Calculated properties

Crystal; Symmetry; Theory; Remark; Energy of mixing from LaFeO3 and BiFeO3 in the R-3c structure [meV/atom]
rhombohedral LaBiFe2O6; R32, no. 155; SevenNet-0 (machine-learned potential); doubtful: the cell and its end members may not have kept one structure; 7.534